Computed values

| crystal | space group | system | theory | work function φ [eV] |
|---|---|---|---|---|
| antiperovskite Mn$_3$ZnN (111) | - | - | r²SCAN | 4.61 |
| tetragonal SmMoRuSi$_2$ (116) | I$\bar{4}$m2 | - | GGA-PBEsol | 3.98 |
| orthorhombic LaFe$_5$P$_3$ (021) | Cmcm | - | r²SCAN | 3.51 |
| MnCr2VTe6 | R-3 | (2-1-13) surface | r²SCAN | 5.10 |
| cubic PdIn (210) | P2$_1$3 | - | GGA-PBEsol | 4.38 |
| Ta2ReSi | P42/n | (001) surface | r²SCAN | 4.38 |
| MnZn2 | Fd-3m | (110) surface | r²SCAN | 4.34 |
| tetragonal LaCrCoSi$_2$ (103) | P4/nmm | - | r²SCAN | 3.67 |
| Fe2TiGa | Fm-3m | (311) surface | r²SCAN | 3.82 |
| Sc2AsP | R-3m | (10-14) surface | r²SCAN | 4.39 |
| orthorhombic KBiRe$_2$O$_6$ (210) | Pmn2$_1$ | - | r²SCAN+rVV10 | 4.04 |
| TaMnAl | Imma | (301) surface | r²SCAN | 4.16 |